Pca2_1 ZrO2 (010) slab in vacuum (6 cation layers), polar axis c, at -3% biaxial strain, bare; r2SCAN+rVV10 (remark: not checked against measurements); effective coordination number CN_eff for cation plane 1, starting from the termination with the higher vacuum level 4.8; effective coordination number CN_eff for cation plane 2, starting from the termination with the higher vacuum level 5.7; effective coordination number CN_eff for cation plane 3, starting from the termination with the higher vacuum level 6.9; effective coordination number CN_eff for cation plane 4, starting from the termination with the higher vacuum level 6.9; effective coordination number CN_eff for cation plane 5, starting from the termination with the higher vacuum level 6.0; effective coordination number CN_eff for cation plane 6, starting from the termination with the higher vacuum level 5.0
8-cation-layer unsupported (101) slab of polar Pmn2_1 HfO2, indexed on a 3.4 × 5.1 × 3.8 Å cell, bare, faces named by its polarization as cut; r2SCAN+rVV10 (remark: not checked against measurements; the film left that phase as it relaxed, and what it became depends on the search); effective coordination number in cation layer 1, counted from the positively polarized surface 4.8; effective coordination number in cation layer 2, counted from the positively polarized surface 5.9; effective coordination number in cation layer 3, counted from the positively polarized surface 6.4; effective coordination number in cation layer 4, counted from the positively polarized surface 6.6; effective coordination number in cation layer 5, counted from the positively polarized surface 6.8; effective coordination number in cation layer 6, counted from the positively polarized surface 6.8
isolated slab with 8 metal-atom layers built from bulk P21/c Hf0.5Zr0.5O2 in the (001) orientation, Hf and Zr in alternate planes, with 2 H2O taken up on each face per 27 Å² cell; r2SCAN+rVV10 (remark: not checked against measurements; sensitive to the arrangement of H); effective coordination number CN_eff for cation plane 1, starting from the termination with the higher vacuum level 6.6; effective coordination number CN_eff for cation plane 2, starting from the termination with the higher vacuum level 6.7; effective coordination number CN_eff for cation plane 3, starting from the termination with the higher vacuum level 6.7; effective coordination number CN_eff for cation plane 4, starting from the termination with the higher vacuum level 6.7; effective coordination number CN_eff for cation plane 5, starting from the termination with the higher vacuum level 6.7; effective coordination number CN_eff for cation plane 6, starting from the termination with the higher vacuum level 6.7